Q: What does r²SCAN give for Ru$_2$Rh$_2$NiAl$_5$ (P4mm, #99)?
A: The volume is 13.0 Å³ per atom.

Task: estimate the r²SCAN result for Nb3B2 (P4/mbm).
Answer: density of states within about 0.4 eV of the Fermi level 0.297 states/eV per atom

Q: What does r²SCAN give for a neutral magnesium vacancy defect (Vac$_{Mg}$) (8-fold site) in ordered Mg$_{0.8}$Zn$_{0.2}$Cu (P4/mmm, #123) (40-atom cell)?
A: The density of states within about 0.4 eV of the Fermi level is 0.291 states/eV per atom.

Task: estimate the HSE06+D3(BJ) result for Br substituting for Se (site 1 of 4) in HfSeTe (P3m1) (1 in 16).
Answer: substitution energy 0.25 eV

Task: estimate the HSE06 result for TaWCr2 (Fm-3m) (remark: doubtful: it includes the strain energy of another functional's geometry).
Answer: formation energy 0.43 eV per atom

Task: estimate the AM05 result for the (001) surface of TaV2N (C2/m) (11.3 Å film).
Answer: net magnetic moment 0.18 μB per atom

Q: What does mBEEF give for a NbCu$_2$(11-20) slab (P6/mmm, #191) (10.6 Å film)?
A: The work function is 4.69 eV.

Q: What does LDA give for the (110) surface of TaNbWMo (P4mm) (11.3 Å film)?
A: The density of states within about 0.2 eV of the Fermi level is 0.830 states/eV per atom.

Q: What does r²SCAN give for a CrRh$_3$(0001) slab (P6$_3$/mmc, #194) (6.3 Å film) (remark: doubtful)?
A: The mean distance to the nearest neighbour is 2.644 Å, the distance between the film's outermost nuclei is 4.283 Å and the shortest distance between two atoms is 2.639 Å.

Q: What does HISS give for a MgGa$_2$(0001) slab (P6$_3$/mmc, #194) (10.2 Å film)?
A: The work function is 4.60 eV.

Task: estimate the r2SCAN+SOC result for arsenic at the silicon position (As$_{Si}$) in Ti$_6$Ge$_2$Si (P31m, #157) (1 in 6).
Answer: substitution energy -0.72 eV

Task: estimate the r2SCANh result for ordered Si$_{0.5}$Ge$_{0.5}$ (P-4m2, #115).
Answer: theoretical widest gap near the Fermi level 1.024 eV and theoretical gap between filled and empty levels 1.024 eV
In the lab, Si0.5Ge0.5 (alloy, amorphous) shows an optical gap of 1.43 eV (film, hydrogenated a-Si,Ge:H, about 50 at.% Ge, magnetron sputtered, Tauc plot).

Q: What does r²SCAN give for the (010) surface of In5P2Sb3 (Immm) (5.8 Å film)?
A: The work function is 4.84 eV.

Task: estimate the r²SCAN result for titanium at the tungsten position (Ti$_{W}$) in HfTaW$_2$Si$_2$ (Fmm2, #42) (12.5% Ti).
Answer: density of states within about 0.4 eV of the Fermi level 0.615 states/eV per atom

Q: What does r²SCAN give for a neutral arsenic vacancy defect (Vac$_{As}$) (site 2 of 5) in Ga$_6$As$_5$Sb (Pm, #6) (48-atom cell, from the pure elements)?
A: The formation energy is 3.58 eV.

Q: What does HSE06 give for an ordered W$_{0.5}$Mo$_{0.5}$GeSi(010) slab (Amm2, #38) (9.2 Å film) (remark: doubtful: it includes the strain energy of another functional's geometry)?
A: The surface energy is 2.27 J/m².